Simulation summary

Crystal; Space group; Theory; Remark; ΔHf [eV/atom]
Pt4Se3S; P-1; SCAN; doubtful: it includes the strain energy of another functional's geometry; -0.42